Computed values

formula & symmetry & theory & remark & result \\
\hline
Pd6SiSb2 & P-62m, hexagonal & DFT (r2SCAN) & - & width of hyperbolic range 0.00 eV; mean interband ε2 from 800 to 2500 nm 32 \\
BaCaCuGeSi2 & Fmmm, orthorhombic & DFT (r2SCAN) & - & plasma frequency 1.61 eV; rms Fermi velocity 3.81 ×10⁵ m/s; resistivity times mean free path 76.8 ×10⁻¹⁶ Ω m²; lowest plasma frequency 0.96 eV; highest plasma frequency 2.37 eV; resistivity times mean free path along best axis 36.5 ×10⁻¹⁶ Ω m² \\
CaInBr3 & Cmcm, orthorhombic & r²SCAN+rVV10 & - & gap slope with pressure -151 meV/GPa; theoretical gap slope with log volume 3.49 eV; theoretical least direct gap slope with log volume 2.90 eV; hydrostatic bulk modulus 23.2 GPa \\
RbLiNbBr6 & P-31c & r²SCAN+rVV10 & - & energy of formation -1.38 eV per atom \\
Sc2RhPt5 & Pbam, orthorhombic & DFT (r2SCAN) & - & interband ε2 (3 eV) 30; interband ε2 (5 eV) 9.1 \\
Y4PtSn8 & Pmm2, orthorhombic & DFT (r2SCAN) & - & reflectance (450 nm) 53 %; reflectance (550 nm) 55 %; reflectance (633 nm) 55 %; reflectance (650 nm) 54 % \\
Pm6UO12 & R-3 & DFT (r2SCAN) & 4f levels left out & energy above hull 0.0 meV/atom; density 7.35 g/cm³ \\
Heusler ErPd2Sn & - & DFT (r2SCAN) & - & colour CIELAB (L*) 79; colour CIELAB (a*) -8; colour CIELAB (b*) 28; colour CIELAB (C*) 29 \\
Mg6Rh5Ga & Immm, orthorhombic & DFT (r2SCAN) & - & resistivity times mean free path along worst axis 23.7 ×10⁻¹⁶ Ω m² \\
Mo2Pd6Ag & P-6m2, hexagonal & DFT (r2SCAN) & - & interband ε2 (0.5 eV) 123; interband ε2 (0.75 eV) 60; interband ε2 (1 eV) 43; interband ε2 (1.25 eV) 34; interband ε2 (1.5 eV) 29; interband ε2 (2 eV) 24 \\
Gd(OH)Se & P21/m, monoclinic & DFT (r2SCAN) & - & electron mass (at 10° from a) 3.8 m_e; electron mass (along b) 4.3 m_e; electron mass (at 10° from the normal to the ab plane) 8.5 m_e \\
Cs2KLaCl6 & P21/c, monoclinic & r²SCAN+rVV10 shifted to the HSE06 gap & - & onset of direct absorption at 1 per μm 6.90 eV; theoretical onset above band gap 0.11 eV; onset of direct absorption at 10 per μm 6.95 eV; direct absorption at 589 nm 0.00 per μm; efficiency of an ideal solar cell 0.5 μm thick by direct absorption 0.0 % \\